monoclinic HfO$_{2}$ in P2$_{1}$/c, #14, Va$_{\mathrm{O}}$–Si$_{\mathrm{Hf}}$, charge +1, spin 1/2, on the O site with 3 Hf at a mean 2.08 Å, about C1 symmetry, nucleus: Hf with 6 O at 2.02 to 2.29 Å, 3.8 Å from the atom with the most spin; r2SCAN on HSE06 geometries (remark: hardly checked against measurements for such a metal; this charge is never the stable one; the orbital term is left out, and may be large; the isotropic part lacks core polarization); isotropic hyperfine coupling constant of ¹⁷⁷Hf: 239 MHz; axial hyperfine constant b of hafnium-177 with A∥ = a + 2b: 9.79 MHz